Computed values

CdIn2O6Si (R-3) / DFT-PBEsol / elastic stiffness c13: 72.86 GPa / elastic stiffness c33: 248.1 GPa / elastic stiffness c44: 53.96 GPa / Hill-averaged Poisson ratio: 0.305 / longitudinal sound velocity v_l (polycrystalline): 6.084 km/s / shear sound speed (polycrystalline): 3.223 km/s
Pb5Se4Te (Immm) / DFT-HSE06 / calculated band gap E_g: 0.58 eV